First-principles data

distorted cubic TaN(100) without adsorbates, surface Ta atom (bonded to 4 N, and to C of the adsorbate; 0.7 Å below the adsorbate-free surface's top heavy atom; one of 2 alike) beside reacted CF (split into C (on N and Ta) and F (on Ta)), areal coverage of 0.65 per square nanometer | RPBE ΔSCF on r²SCAN+rVV10 geometries (remark: its lab check passed, but had no case like this; the thin slab distorts; the surface is metastable, as it has a lower form; the slab is probably too thin, so it may be 0.4 eV off; other products may be lower) | Ta 4f7/2 BE shift from the substrate signal -0.43 eV
hydroxylated (-111) surface of monoclinic HfO2 with 2.3 terminal and 2.3 bridging OH groups per nm², Ta atom (bonded to 5 F, and to 2 O of the surface) of intact adsorbed TaF5, areal coverage of 0.76 per square nanometer | r²SCAN ΔSCF on r²SCAN+rVV10 geometries (remark: not checked against measurements; partly dissociated, with a bond stretched by over 18%; a bond of the surface opens; less sure for a transition metal in a compound) | Ta 4f7/2 binding energy shift relative to Ta bonded to 5 F in gas-phase TaF5 -3.17 eV | initial-state contribution to the tantalum 4f7/2 chemical shift from tantalum with 5 bonded fluorine neighbours in TaF5 vapour -1.13 eV | Ta 4f7/2 final-state shift (screening part only) vs. Ta bonded to 5 F in TaF5(g) -2.04 eV